crystal; space group; system; theory; remark; a_iso(⁹¹Zr) [MHz]
m-zirconia; -; vacancy-yttrium pair (V_O–Y_Zr), charge 0, spin 1/2, on the O site with 3 Zr at a mean 2.09 Å, about C1 symmetry, nucleus: Zr with 6 O at 2.04 to 2.26 Å, with the most spin; DD-PBE0 on HSE06 geometries; "hardly checked against measurements for such a metal; much of the isotropic part may be the PAW potential's error; the isotropic part is numerically unsure by about 3 MHz; the orbital term is left out, and may be large; the isotropic part lacks core polarization"; -82.4
ordered Hf₀.₅Zr₀.₅O₂; Pc; magnesium-carbon pair (Mg_Hf–C_O), polar orthorhombic phase, Hf and Zr in alternate (001) planes, charge -1, spin 1/2, on the O site with 2 Hf and 1 Zr at a mean 2.11 Å, about C1 symmetry, nucleus: Zr with 6 O at 2.06 to 2.44 Å and 1 C at 2.31 Å, 2.31 Å from the atom with the most spin; DD-PBE0 on HSE06 geometries; "the isotropic part is numerically unsure by about 3 MHz; the isotropic part lacks core polarization"; -47.6